Task: estimate the r²SCAN+rVV10 result for CaAg(010)/Ag2BaSnSe4(010).
Answer: shortest distance across 2.79 Å and interface dipole -1.63 eV

Q: What does r²SCAN+rVV10 give for ScAl3(110)/Th2N2Te(103) (remark: this method failed a lab check: work of separation)?
A: The work of separation is 1.28 J/m².

Task: estimate the r²SCAN+rVV10 result for Ge2Sb2Te5(0001)/MoSe2(0001).
Answer: work of separation 0.27 J/m², shortest distance across 3.64 Å and interface dipole -0.04 eV

Task: estimate the r²SCAN+rVV10 result for a Sn(100) coating on Ta-ended ε-TaN-structured TaN(0001).
Answer: work of separation 3.67 J/m², work of adhesion (at most twice the metal's surface energy) 1.19 J/m², contact angle 0 degrees and spacing 2.15 Å

Task: estimate the r²SCAN with HSE06 band edges result for the Cd2SeTe(001)/RhGe interface (remark: this method failed a lab check: a barrier's change between two contacts on one III–V crystal; this method failed a lab check: a barrier's change between two nitrides or other such compounds on Si or Ge).
Answer: electron barrier 0.14 eV and hole barrier 0.95 eV

Task: estimate the r²SCAN with HSE06 band edges result for the Si(001)/HfIr3 interface (remark: this method failed its lab check).
Answer: electron barrier 0.43 eV and hole barrier 0.69 eV

Task: estimate the r²SCAN+rVV10 result for PtCoO2(0001)/Sb2S3(101) (remark: this method failed a lab check: work of separation).
Answer: work of separation 3.11 J/m²

Task: estimate the r2SCAN result for the ZnO(000-1)/YNi3 interface.
Answer: interface energy -2.73 J/m²